Calculated properties

Formula	System	Theory	Remark	Result
cyclo[C(CHCH2)CHCHCHCH]* to cyclo[C(CCH2)CHCHCHCH]* + H* over Ru/Si-terminated CsCl-type RuSi(110)	-	harmonic transition-state theory on r2SCAN+rVV10//rev-vdW-DF2	the same calculation in rev-vdW-DF2 missed its lab check on barriers; the barrier may be too low, as DFT didn't follow the whole path	log10 of the forward rate coefficient in s⁻¹ at 200 °C 0.6; log10 of the forward rate coefficient in s⁻¹ at 300 °C 2.8; log10 of the forward rate coefficient in s⁻¹ at 400 °C 4.4; log10 of the backward rate constant in site⁻¹ s⁻¹ at 300 °C and unit coverages 5.0
the reaction MoO2Br2* → MoOBr2* + O* on Mo(110) precovered with 10.7 NH per nm²	1.12 nm² cell	harmonic transition-state theory on RPBE//rev-vdW-DF2	the layer rearranges into a higher form than its reference, and a lower one may exist; no saddle, and the path may rise further; may be too fast, as any rise to the separated fragments isn't counted	log10 of the forward rate coefficient in s⁻¹ at 200 °C 2.5; log10 of the forward rate coefficient in s⁻¹ at 300 °C 4.3; log10 of the forward rate coefficient in s⁻¹ at 400 °C 5.5; log10(reaction probability per collision from the gas) at 300 °C, site blocking by the layer ignored -4.6
the reaction AlH3(N(CH3)3)* → AlH3* + N(CH3)3* on Al/Ni-terminated NiAl(110) precovered with 8.5 CO per nm²	0.94 nm² cell	harmonic transition-state theory on rev-vdW-DF2	this method missed its lab check on clean surfaces' barriers; only an estimate, as no saddle converged; may be too fast, as any rise to the separated fragments isn't counted	log10 of the forward rate coefficient in s⁻¹ at 200 °C 1.7; log10 of the forward rate coefficient in s⁻¹ at 300 °C 3.9; log10 of the forward rate coefficient in s⁻¹ at 400 °C 5.5; log10(reaction probability per collision from the gas) at 300 °C, site blocking by the layer ignored -8.5
Ir(cyclo[CCHCHCHCH])(C2H4)2* → Ir(C2H4)2* + cyclo[CCHCHCHCH]* on the Al/Ir-terminated IrAl(110) surface	-	harmonic transition-state theory on rev-vdW-DF2	this method missed its lab check on barriers	log10 of the forward rate coefficient in s⁻¹ at 200 °C 5.2; log10 of the forward rate coefficient in s⁻¹ at 300 °C 6.8; log10 of the forward rate coefficient in s⁻¹ at 400 °C 7.8; log10 of the backward rate constant in site⁻¹ s⁻¹ at 300 °C and unit coverages 9.0
surface reaction CHCHCHCHCHCH(ads) + O(ads) → CHCHCHCHCHC(ads) + OH(ads) on Rh(111)	-	harmonic transition-state theory on RPBE//rev-vdW-DF2	-	log10 of the forward rate constant in s⁻¹ at 200 °C, per site at unit coverages -0.9; log10 of the forward rate constant in s⁻¹ at 300 °C, per site at unit coverages 1.6; log10 of the forward rate constant in s⁻¹ at 400 °C, per site at unit coverages 3.4; log10 of the backward rate constant in site⁻¹ s⁻¹ at 300 °C and unit coverages 2.5
reaction Ir(MeCp)(chd)* → Ir(cyclo[CH2CHCHCHCHCH])(MeCp)* + H* on Ir(111) precovered with 1.2 (MeCp) per nm²	1.61 nm² cell, chd: 1,3-cyclohexadiene	harmonic transition-state theory on optB88-vdW//rev-vdW-DF2	the same calculation in rev-vdW-DF2 missed its lab check on clean surfaces' barriers; may be too fast, as any rise to the separated fragments isn't counted	log10 of the forward rate coefficient in s⁻¹ at 200 °C 6.6; log10 of the forward rate coefficient in s⁻¹ at 300 °C 7.5; log10 of the forward rate coefficient in s⁻¹ at 400 °C 8.2
the reaction BHOC(CH3)(CHC(CH3)(O))* → acac* + BH* on Ru(10-11)	acac: acetylacetonate	harmonic transition-state theory on rev-vdW-DF2	this method missed its lab check on barriers; a lower path, on which other bonds change too, may exist; the barrier may be too low, as DFT didn't follow the whole path	log10 of the forward rate coefficient in s⁻¹ at 200 °C 2.4; log10 of the forward rate coefficient in s⁻¹ at 300 °C 4.3; log10 of the forward rate coefficient in s⁻¹ at 400 °C 5.7; log10 of the backward rate constant in site⁻¹ s⁻¹ at 300 °C and unit coverages 0.5
surface reaction CH3C(CH)NC(CH3)NC(CH2)CH2(ads) + O(ads) → CH3C(C)NC(CH3)NC(CH2)CH2(ads) + OH(ads) on Cu(111)	-	harmonic transition-state theory on rev-vdW-DF2	this method missed its lab check on barriers	log10 of the forward rate constant in s⁻¹ at 200 °C, per site at unit coverages 1.0; log10 of the forward rate constant in s⁻¹ at 300 °C, per site at unit coverages 3.1; log10 of the forward rate constant in s⁻¹ at 400 °C, per site at unit coverages 4.6; log10 of the backward rate constant in site⁻¹ s⁻¹ at 300 °C and unit coverages 6.4
CH3CCH(ads) → CH3C(ads) + CH(ads) on C54-phase TiSi2(111) with Si termination	-	harmonic transition-state theory on r2SCAN+rVV10//rev-vdW-DF2	the same calculation in rev-vdW-DF2 missed its lab check on barriers	log10 of the forward rate coefficient in s⁻¹ at 200 °C -0.8; log10 of the forward rate coefficient in s⁻¹ at 300 °C 1.6; log10 of the forward rate coefficient in s⁻¹ at 400 °C 3.4; log10 of the backward rate constant in site⁻¹ s⁻¹ at 300 °C and unit coverages 5.1; log10 of the reactive sticking coefficient at 300 °C 0.0
reaction Ti(N(CH3)2)2(Cp)* → Ti(N(CH3)2)2* + (Cp)* on N/Ti-terminated TiN(100)	-	harmonic transition-state theory on rev-vdW-DF2	this method missed its lab check on barriers; DFT didn't follow the whole path	log10 of the forward rate coefficient in s⁻¹ at 200 °C 2.5; log10 of the forward rate coefficient in s⁻¹ at 300 °C 4.6; log10 of the forward rate coefficient in s⁻¹ at 400 °C 6.0; log10 of the backward rate constant in site⁻¹ s⁻¹ at 300 °C and unit coverages 9.6
H atom transfer from adsorbed Si3H8 to the Si-terminated (112) surface of tetragonal MoSi2, leaving SiH3SiHSiH3*	-	harmonic transition-state theory on r2SCAN+rVV10//rev-vdW-DF2	the same calculation in rev-vdW-DF2 missed its lab check on barriers	log10 of the forward rate coefficient in s⁻¹ at 200 °C 9.1; log10 of the forward rate coefficient in s⁻¹ at 300 °C 9.6; log10 of the forward rate coefficient in s⁻¹ at 400 °C 10.0; log10 of the backward rate constant in site⁻¹ s⁻¹ at 300 °C and unit coverages -2.0; log10 of the reactive sticking coefficient at 300 °C -2.5
surface reaction NH2* + O* → NH* + OH* on the Al-terminated Al3Ti(110) surface	-	harmonic transition-state theory on optB88-vdW//rev-vdW-DF2	the same calculation in rev-vdW-DF2 missed its lab check on barriers	log10 of the forward rate constant in s⁻¹ at 200 °C, per site at unit coverages 4.9; log10 of the forward rate constant in s⁻¹ at 300 °C, per site at unit coverages 6.3; log10 of the forward rate constant in s⁻¹ at 400 °C, per site at unit coverages 7.3; log10 of the backward rate constant in site⁻¹ s⁻¹ at 300 °C and unit coverages 10.9
reaction Al(CH3)3I* + TaI4* → Al(CH3)2I* + Ta(CH3)I4* on the Al-terminated Al3Ta(110) surface	-	harmonic transition-state theory on RPBE//rev-vdW-DF2	only an estimate, as no saddle converged; further bonds break past the saddle	log10 of the forward rate constant in s⁻¹ at 200 °C, per site at unit coverages -4.4; log10 of the forward rate constant in s⁻¹ at 300 °C, per site at unit coverages -1.5; log10 of the forward rate constant in s⁻¹ at 400 °C, per site at unit coverages 0.4; log10 of the backward rate constant in site⁻¹ s⁻¹ at 300 °C and unit coverages 5.9
CH2CHCH(ads) → CHCHCH(ads) + H(ads) on NiSi(111) with mixed Ni/Si termination	-	harmonic transition-state theory on optB88-vdW//rev-vdW-DF2	the same calculation in rev-vdW-DF2 missed its lab check on barriers	log10 of the forward rate coefficient in s⁻¹ at 200 °C 5.4; log10 of the forward rate coefficient in s⁻¹ at 300 °C 6.8; log10 of the forward rate coefficient in s⁻¹ at 400 °C 7.7; log10 of the backward rate constant in site⁻¹ s⁻¹ at 300 °C and unit coverages 2.6
CHOH(ads) → HCO(ads) + H(ads) on Al3Sc(111) with mixed Al/Sc termination	-	harmonic transition-state theory on optB88-vdW//rev-vdW-DF2	the same calculation in rev-vdW-DF2 missed its lab check on barriers	log10 of the forward rate coefficient in s⁻¹ at 200 °C 7.3; log10 of the forward rate coefficient in s⁻¹ at 300 °C 8.3; log10 of the forward rate coefficient in s⁻¹ at 400 °C 9.0; log10 of the backward rate constant in site⁻¹ s⁻¹ at 300 °C and unit coverages 1.2
the reaction W(CH3NCH2)(N(CH3)2)* → W(N(CH3)2)* + CH3NCH2* on W(110)	-	harmonic transition-state theory on optB88-vdW//rev-vdW-DF2	the same calculation in rev-vdW-DF2 missed its lab check on barriers	log10 of the forward rate coefficient in s⁻¹ at 200 °C 1.3; log10 of the forward rate coefficient in s⁻¹ at 300 °C 3.4; log10 of the forward rate coefficient in s⁻¹ at 400 °C 4.9; log10 of the backward rate constant in site⁻¹ s⁻¹ at 300 °C and unit coverages 8.3